Simulation summary

Formula, Symmetry, System, Functional, Remark, "Log10 of B's tracer diffusion coefficient (or its upper limit) at 1500 K with 2% of its sites empty, in dynamics under a universal potential [cm²/s]"
niobium molybdenum boride NbMo3B5, Cmcm, "element: B, temperature: 1500, vacancies: 2", "PET-MAD, by classical dynamics", an upper limit, -8.05